* CrPd6Te (space group P4/mmm): r²SCAN cell volume per atom 16 Å^3/atom